DFT results

r2SCANh gives cesium iron molybdenum oxide (CsFeMoO5) in Pnma a computed electronic band gap of 3.7 eV.
r2SCAN predicts that CaCoCrVSe6 in Cm has a formation energy from the elements of -1.0 eV per atom.
DD-r2SCANH with spin-orbit coupling predicts that cesium zinc antimonide (CsZnSb) in P63/mmc has a computed electronic band gap of 1.1 eV.
r2SCAN gives lithium bismuth oxide (Li5BiO) in P4/mmm a formation energy from the elements of -1.1 eV per atom.
r2SCAN gives titanium iron carbide (Ti4FeC5) in I4/m a largest atomic magnetic moment of 2.43 Bohr magnetons, a μ_0M_s of 0.00 T, an absolute spin polarisation at the Fermi level of 0.00 % and an energy advantage of parallel spin alignment over the best alternative arrangement of -52 meV per magnetic atom.
r2SCAN gives W2NiC2 in Pmm2 a formation energy from the elements of -0.1 eV per atom.
r2SCAN gives a (210)-oriented surface of nickel sulfide (NiS) in Fm-3m an E_surf of 1.0 J m⁻².
r2SCAN predicts that Mn5Si3N8 in P-4 has a theoretical density of 4.57 g/cm3, a cohesive energy of the solid of 5.15 eV per atom and a density of states at the Fermi energy of 0.063 per eV per atom.
r2SCAN predicts that Ba4Si23 in Pm-3n has a total magnetic moment per atom of 0.0 μB/atom.
HSE06 gives SrFe2S4 in I422 a computed electronic band gap of 2.4 eV.
r2SCAN gives CoNi4Pt in Cmmm a shear modulus G of 102 GPa and an E of 266 GPa.
r2SCAN gives yttrium zirconium phosphide (Y3ZrP4) in R-3m a mean atomic volume of 22 Å^3/atom.